First-principles data

Formula  Symmetry  Functional  Result
Sc4Hf3TiN8  R-3m  DFT (r2SCAN)  imaginary part of the dielectric constant due to interband transitions at 3 eV 2.4; imaginary part of the dielectric constant due to interband transitions at 5 eV 6.0
Y2Ga3Si  #25  DFT (r2SCAN)  imaginary part of the dielectric constant due to interband transitions at 0.5 eV 15; imaginary part of the dielectric constant due to interband transitions at 0.75 eV 8.1; imaginary part of the dielectric constant due to interband transitions at 1 eV 8.2; imaginary part of the dielectric constant due to interband transitions at 1.25 eV 12; imaginary part of the dielectric constant due to interband transitions at 1.5 eV 19; imaginary part of the dielectric constant due to interband transitions at 2 eV 32
Ti10NiSnSb4  #97  DFT (r2SCAN)  imaginary part of the dielectric constant due to interband transitions at 3 eV 14; imaginary part of the dielectric constant due to interband transitions at 5 eV 9.2
SrAg3Ge  #107  DFT (r2SCAN)  imaginary part of the dielectric constant due to interband transitions at 3 eV 9.3; imaginary part of the dielectric constant due to interband transitions at 5 eV 4.2
Zr2Pd4Zn3  #12  DFT (r2SCAN)  imaginary part of the dielectric constant due to interband transitions at 3 eV 15; imaginary part of the dielectric constant due to interband transitions at 5 eV 10
MgAu2Ga  #194  DFT (r2SCAN)  imaginary part of the dielectric constant due to interband transitions at 3 eV 10; imaginary part of the dielectric constant due to interband transitions at 5 eV 4.0
Pd3Bi2Sb2  C2/m  DFT (r2SCAN)  imaginary part of the dielectric constant due to interband transitions at 3 eV 11; imaginary part of the dielectric constant due to interband transitions at 5 eV 7.9
Ba2AgIn  #123  DFT (r2SCAN)  imaginary part of the dielectric constant due to interband transitions at 0.5 eV 37; imaginary part of the dielectric constant due to interband transitions at 0.75 eV 58; imaginary part of the dielectric constant due to interband transitions at 1 eV 35; imaginary part of the dielectric constant due to interband transitions at 1.25 eV 16; imaginary part of the dielectric constant due to interband transitions at 1.5 eV 13; imaginary part of the dielectric constant due to interband transitions at 2 eV 7.3
Tb3Pd7P4  #12  DFT (r2SCAN)  imaginary part of the dielectric constant due to interband transitions at 3 eV 12; imaginary part of the dielectric constant due to interband transitions at 5 eV 7.0
AgAuTe  C2/m  r2SCAN+rVV10  imaginary part of the dielectric constant due to interband transitions at 3 eV 15; imaginary part of the dielectric constant due to interband transitions at 5 eV 8.6
LaMg3  #194  DFT (r2SCAN)  imaginary part of the dielectric constant due to interband transitions at 0.5 eV 82; imaginary part of the dielectric constant due to interband transitions at 0.75 eV 51; imaginary part of the dielectric constant due to interband transitions at 1 eV 29; imaginary part of the dielectric constant due to interband transitions at 1.25 eV 27; imaginary part of the dielectric constant due to interband transitions at 1.5 eV 24; imaginary part of the dielectric constant due to interband transitions at 2 eV 21
V6RhAl  #200  DFT (r2SCAN)  imaginary part of the dielectric constant due to interband transitions at 0.5 eV 106; imaginary part of the dielectric constant due to interband transitions at 0.75 eV 62; imaginary part of the dielectric constant due to interband transitions at 1 eV 67; imaginary part of the dielectric constant due to interband transitions at 1.25 eV 70; imaginary part of the dielectric constant due to interband transitions at 1.5 eV 47; imaginary part of the dielectric constant due to interband transitions at 2 eV 33
Y4AuBiSe2  #10  r2SCAN+rVV10  imaginary part of the dielectric constant due to interband transitions at 0.5 eV 35; imaginary part of the dielectric constant due to interband transitions at 0.75 eV 30; imaginary part of the dielectric constant due to interband transitions at 1 eV 21; imaginary part of the dielectric constant due to interband transitions at 1.25 eV 13; imaginary part of the dielectric constant due to interband transitions at 1.5 eV 11; imaginary part of the dielectric constant due to interband transitions at 2 eV 7.0
Zr3Al5  #47  DFT (r2SCAN)  imaginary part of the dielectric constant due to interband transitions at 0.5 eV 51; imaginary part of the dielectric constant due to interband transitions at 0.75 eV 34; imaginary part of the dielectric constant due to interband transitions at 1 eV 28; imaginary part of the dielectric constant due to interband transitions at 1.25 eV 23; imaginary part of the dielectric constant due to interband transitions at 1.5 eV 24; imaginary part of the dielectric constant due to interband transitions at 2 eV 20
Ba2InGa4Sn3  #115  DFT (r2SCAN)  imaginary part of the dielectric constant due to interband transitions at 0.5 eV 62; imaginary part of the dielectric constant due to interband transitions at 0.75 eV 39; imaginary part of the dielectric constant due to interband transitions at 1 eV 25; imaginary part of the dielectric constant due to interband transitions at 1.25 eV 19; imaginary part of the dielectric constant due to interband transitions at 1.5 eV 20; imaginary part of the dielectric constant due to interband transitions at 2 eV 28
TiNb3Mo4  Pmmm  DFT (r2SCAN)  imaginary part of the dielectric constant due to interband transitions at 3 eV 20; imaginary part of the dielectric constant due to interband transitions at 5 eV 19